DFT results

Calculations on LiMnFeF6 (P321) with r2SCAN+U yield a principal EFG component V$_{zz}$ at the Li site of -0.046 ×10²¹ V/m², an EFG asymmetry parameter η at the Li site of 0.15, a magnitude of e²qQ/h at the Li site of 0.045 MHz, a maximum lithium nuclear quadrupole resonance (NQR) frequency of 0.023 MHz, a principal EFG component V$_{zz}$ at the Mn site of 0.51 ×10²¹ V/m² and an EFG asymmetry parameter η at the Mn site of 0.61. Calculations on YMoF$_6$ (R-3, rhombohedral) with r2SCAN+U yield a principal EFG component V$_{zz}$ at the Y site of -0.39 ×10²¹ V/m², an EFG asymmetry parameter η at the Y site of 0.00, a principal EFG component V$_{zz}$ at the Mo site of -0.171 ×10²¹ V/m², an EFG asymmetry parameter η at the Mo site of 0.00, a magnitude of e²qQ/h at the Mo site of 0.091 MHz and a maximum molybdenum nuclear quadrupole resonance (NQR) frequency of 0.027 MHz. Calculations on ZrPd$_6$Pt$_5$ (Immm, orthorhombic) with r²SCAN yield a principal EFG component V$_{zz}$ at the Zr site of 3.13 ×10²¹ V/m², an EFG asymmetry parameter η at the Zr site of 0.43, a magnitude of e²qQ/h at the Zr site of 13.3 MHz and a maximum zirconium nuclear quadrupole resonance (NQR) frequency of 3.87 MHz. Calculations on Sc$_2$ZnSb (Amm2, orthorhombic) with r²SCAN yield a principal EFG component V$_{zz}$ at the Zn site of 2.25 ×10²¹ V/m², an EFG asymmetry parameter η at the Zn site of 0.99, a magnitude of e²qQ/h at the Zn site of 6.65 MHz, a maximum zinc nuclear quadrupole resonance (NQR) frequency of 1.76 MHz, a principal EFG component V$_{zz}$ at the Sb site of -7.63 ×10²¹ V/m² and an EFG asymmetry parameter η at the Sb site of 0.71. With r²SCAN, we obtain for Sc2Ru5AlB2 (P4/mbm) a principal EFG component V$_{zz}$ at the Sc site of 2.86 ×10²¹ V/m², an EFG asymmetry parameter η at the Sc site of 0.76, a magnitude of e²qQ/h at the Sc site of 15.2 MHz, a maximum scandium nuclear quadrupole resonance (NQR) frequency of 3.05 MHz, a principal EFG component V$_{zz}$ at the Al site of 0.80 ×10²¹ V/m² and an EFG asymmetry parameter η at the Al site of 0.00. With r²SCAN, we obtain for NiRhPdSn (I-4m2, tetragonal) a principal EFG component V$_{zz}$ at the Pd site of 6.16 ×10²¹ V/m², an EFG asymmetry parameter η at the Pd site of 0.00, a magnitude of e²qQ/h at the Pd site of 98.3 MHz, a maximum palladium nuclear quadrupole resonance (NQR) frequency of 29.5 MHz, a principal EFG component V$_{zz}$ at the Sn site of -4.28 ×10²¹ V/m² and an EFG asymmetry parameter η at the Sn site of 0.19. With r²SCAN, we obtain for Sm$_2$SCl$_4$ (C2/c, monoclinic) a principal EFG component V$_{zz}$ at the S site of 1.79 ×10²¹ V/m², an EFG asymmetry parameter η at the S site of 0.49, a magnitude of e²qQ/h at the S site of 3.01 MHz and a maximum sulfur nuclear quadrupole resonance (NQR) frequency of 1.56 MHz. Calculations on Cs$_4$CdSb$_2$ (R-3m, rhombohedral) with r2SCAN+rVV10 yield a principal EFG component V$_{zz}$ at the Cd site of -28.2 ×10²¹ V/m², an EFG asymmetry parameter η at the Cd site of 0.00, a principal EFG component V$_{zz}$ at the Sb site of 16.5 ×10²¹ V/m², an EFG asymmetry parameter η at the Sb site of 0.00, a magnitude of e²qQ/h at the Sb site of 216 MHz and a maximum antimony nuclear quadrupole resonance (NQR) frequency of 64.9 MHz. With r²SCAN, we obtain for La2Rh3PdSn2 (P3m1) a principal EFG component V$_{zz}$ at the Pd site of 4.71 ×10²¹ V/m², an EFG asymmetry parameter η at the Pd site of 0.00, a magnitude of e²qQ/h at the Pd site of 75.2 MHz and a maximum palladium nuclear quadrupole resonance (NQR) frequency of 22.6 MHz. With r²SCAN, we obtain for La$_2$NiSiN (P2$_1$/m, monoclinic) a principal EFG component V$_{zz}$ at the Ni site of -3.20 ×10²¹ V/m², an EFG asymmetry parameter η at the Ni site of 0.58, a magnitude of e²qQ/h at the Ni site of 12.5 MHz, a maximum nickel nuclear quadrupole resonance (NQR) frequency of 6.62 MHz, a principal EFG component V$_{zz}$ at the Si site of -1.94 ×10²¹ V/m² and an EFG asymmetry parameter η at the Si site of 0.05. With r2SCAN+rVV10, we obtain for Tl5I4Br (Immm) a principal EFG component V$_{zz}$ at the Br site of -1.62 ×10²¹ V/m², an EFG asymmetry parameter η at the Br site of 0.85, a magnitude of e²qQ/h at the Br site of 12.1 MHz and a maximum bromine nuclear quadrupole resonance (NQR) frequency of 6.73 MHz. Calculations on K$_2$LiSrBr$_5$ (Cmc2$_1$, orthorhombic) with r2SCAN+rVV10 yield a principal EFG component V$_{zz}$ at the Li site of 0.115 ×10²¹ V/m², an EFG asymmetry parameter η at the Li site of 0.33, a magnitude of e²qQ/h at the Li site of 0.111 MHz, a maximum lithium nuclear quadrupole resonance (NQR) frequency of 0.057 MHz, a principal EFG component V$_{zz}$ at the Sr site of -2.42 ×10²¹ V/m² and an EFG asymmetry parameter η at the Sr site of 0.93. With r2SCAN+rVV10, we obtain for LaRuGeO (P4/nmm) a principal EFG component V$_{zz}$ at the La site of 4.60 ×10²¹ V/m², an EFG asymmetry parameter η at the La site of 0.00, a magnitude of e²qQ/h at the La site of 22.9 MHz, a maximum lanthanum nuclear quadrupole resonance (NQR) frequency of 4.91 MHz, a principal EFG component V$_{zz}$ at the Ru site of 8.57 ×10²¹ V/m² and an EFG asymmetry parameter η at the Ru site of 0.00. Calculations on Cr$_2$P$_3$TeO$_{12}$ (Cc, monoclinic) with r2SCAN+U yield a principal EFG component V$_{zz}$ at the Te site of -101 ×10²¹ V/m² and an EFG asymmetry parameter η at the Te site of 0.10. Calculations on K2SrCu2Cl6 (C2/m) with r2SCAN+rVV10 yield a principal EFG component V$_{zz}$ at the K site of -0.73 ×10²¹ V/m², an EFG asymmetry parameter η at the K site of 0.54, a magnitude of e²qQ/h at the K site of 1.07 MHz, a maximum potassium nuclear quadrupole resonance (NQR) frequency of 0.560 MHz, a principal EFG component V$_{zz}$ at the Sr site of -3.21 ×10²¹ V/m² and an EFG asymmetry parameter η at the Sr site of 0.24. Calculations on Sm$_2$ThS$_5$ (Pnma, orthorhombic) with r²SCAN yield a principal EFG component V$_{zz}$ at the Th site of 15.8 ×10²¹ V/m², an EFG asymmetry parameter η at the Th site of 0.26, a magnitude of e²qQ/h at the Th site of 1189 MHz and a maximum thorium nuclear quadrupole resonance (NQR) frequency of 352 MHz.